First-principles data

We ran DFT-HSE06 on monoclinic Cd<sub>2</sub>Hg<sub>3</sub>Se<sub>2</sub>TeS<sub>2</sub> (space group #6) (remark: doubtful: it includes the strain energy of another functional's geometry) and found that its energy relative to the composition-weighted average of Cd<sub>2</sub>Hg<sub>3</sub>Se<sub>2</sub>Te<sub>3</sub> and Cd<sub>2</sub>Hg<sub>3</sub>Se<sub>2</sub>S<sub>3</sub> in their R3m forms is 18.12 meV per atom.
When monoclinic Cd<sub>4</sub>Hg<sub>6</sub>Se<sub>4</sub>TeS<sub>5</sub> (space group #6) is calculated with sX-LDA (remark: doubtful: it includes the strain energy of another functional's geometry), the energy relative to the composition-weighted average of Cd<sub>2</sub>Hg<sub>3</sub>Se<sub>2</sub>Te<sub>3</sub> and Cd<sub>2</sub>Hg<sub>3</sub>Se<sub>2</sub>S<sub>3</sub> in their R3m forms is 16.61 meV per atom.